Simulation summary

Compound	Case	Method	Remark	Coadsorption energy of the two molecules before reaction (negative = bound) [eV]
α-quartz SiO2(0001) with 9.7 geminal silanols per nm²	etch step (*O)2Si(OH)2 + HF(g) + NH3(g) → (*O)SiF(OH)2 + *OH + NH3(g) (HF breaking the Si-O back bond, with NH3 as the proton's relay), 1.44 nm² cell	rev-vdW-DF2//r2SCAN+rVV10	not checked against measurements; a proton is already shared or passed in the adsorbed state	-1.35